{"compound": "Ge1 N4 Si2(010) surface", "space_group": "P21/m, monoclinic", "system": "4.5 Å film", "method": "PBE+D3", "CBM depth below vacuum [eV]": 5.4}
{"compound": "GeSb2Se4", "space_group": "R3m", "system": "sheet, 1 layer", "method": "revPBE", "remark": "doubtful", "CBM depth below vacuum [eV]": 4.8}
{"compound": "S1 Se1 W1", "space_group": "P-3m1, trigonal", "system": "2D slab, 1 layer", "method": "vdW-DF-cx", "remark": "doubtful", "CBM depth below vacuum [eV]": 3.4}
{"compound": "Bi3 S4 Sb3 Se3 Te2", "system": "2D slab", "method": "PBEsol", "CBM depth below vacuum [eV]": 4.9}
{"compound": "hexagonal Y2O3(0001) surface", "space_group": "P-3m1, trigonal", "system": "5.9 Å film", "method": "PBEsol", "CBM depth below vacuum [eV]": 2.5, "measured": "Y2O3 (Ia-3): electron affinity = 1.84 eV"}
{"compound": "Al1 As1", "system": "(10-10)-oriented slab, about 14 Å thick", "method": "PBE", "CBM depth below vacuum [eV]": 3.7}
{"compound": "GeS", "system": "sheet", "method": "r2SCAN", "CBM depth below vacuum [eV]": 3.2}
{"compound": "In4GaP5", "space_group": "Imm2", "system": "(100) surface, 4.1 Å film", "method": "PBEsol", "CBM depth below vacuum [eV]": 3.7}
{"compound": "In2Ga3As4Sb", "space_group": "Cm", "system": "(010) surface, 6.3 Å film", "method": "PBEsol", "CBM depth below vacuum [eV]": 4.7}
{"compound": "In1 N5 Sc2 Y2(110) surface", "space_group": "I4/mmm, tetragonal", "system": "4.8 Å film", "method": "PBE", "CBM depth below vacuum [eV]": 2.3}
{"compound": "H1 Si1", "space_group": "P-3m1, trigonal", "system": "2D slab, 1 layer", "method": "rev-vdW-DF2", "CBM depth below vacuum [eV]": 3.1}
{"compound": "tetragonal SiS2(110) surface", "system": "11.4 Å film", "method": "PBE", "CBM depth below vacuum [eV]": 4.3}
{"compound": "orthorhombic SiP2", "space_group": "Pbam, orthorhombic", "system": "2D slab, 2 layers", "method": "r2SCAN+D3(BJ)", "CBM depth below vacuum [eV]": 4.2}
{"compound": "Ga3 S1 Se2", "system": "2D slab", "method": "PBE0@PBE", "CBM depth below vacuum [eV]": 3.3}
{"compound": "Ge2 S1 Te1(11-20) surface", "space_group": "R3m, rhombohedral", "system": "10.0 Å film", "method": "PBEsol", "CBM depth below vacuum [eV]": 4.2}
{"compound": "hexagonal ZnTe(10-10) surface", "space_group": "P63mc, hexagonal", "system": "11.1 Å film", "method": "HSE06@PBE", "CBM depth below vacuum [eV]": 3.1, "measured": "ZnTe (zincblende, F-43m): electron affinity = 3.53 eV (300 K)"}